First-principles data

formula, space group, system, theory, remark, "overall reaction energy, normalized per atom removed [eV]"
α-AlF₃(01-12) plus one AlF₃ unit, -, "reaction Al* + 3 F* + 3 HBr(g) → AlBr3(g) + 3 HF(g) at the added Al atom (originally bonded to 5 F), in-plane supercell area: 1.92 nm2", RPBE//r2SCAN+rVV10, r2SCAN+rVV10 missed its lab check on which materials etch, 2.41
amorphous AlOF model, -, "reaction Al* + 3 F* + 2 PMe3(g) → Al vacancy + AlF3(PMe3)2(g) at a top Al atom (originally bonded to 4 F and 2 O), for a reconstructed variant of the surface, lateral cell area 1.39 nm²", ωB97M-V//r2SCAN+rVV10, not checked against measurements; one site of one small amorphous model, 3.28
solid ScF₃, Pm-3m, etch reaction ScF3(s) + 2 CO(g) → ScF3(CO)2(g), RPBE//r2SCAN+rVV10, only r2SCAN+rVV10 has a lab check's verdict, 1.74
β-phase ZrF₄(100), -, "reaction Zr* + 4 F* + 3 Al(CH3)3(g) → Zr vacancy + ZrF(CH3)3(g) + 3 AlF(CH3)2(g) at a top Zr atom (originally bonded to 6 F), in-plane supercell area: 1.54 nm2", r2SCAN+rVV10, this method missed its lab check on which materials etch, 4.37